compound; system; functional; remark; O 1s XPS binding energy shift (initial-state approximation) referenced to the mean of all O sites in the defect-free film [eV]; initial-state oxygen 1s core-electron binding energy minus that of the same atom without the defect [eV]
a-InGaZnO4; "O atom (bonded to 1 Ga and 2 Zn; to 1 In, 1 Ga and 1 Zn without the defect; 3.83 Å from the defect) at an O vacancy holding one H (charge -1; as H on metal; the missing O was bonded to 1 In and 2 Ga; nearest metals Ga at 1.5 Å, Zn at 1.6 Å, Zn at 2.3 Å, Ga at 2.5 Å and Ga at 3.0 Å)"; DFT-r2SCAN; "not checked against measurements; a learned potential made the glass; metals trap two of the electrons, and in HSE06 such forms are almost never as stable as charge +1; without the cell's charged background, about 0.2 eV higher per unit of positive charge; with the core hole its sign may differ"; -0.53; 0.20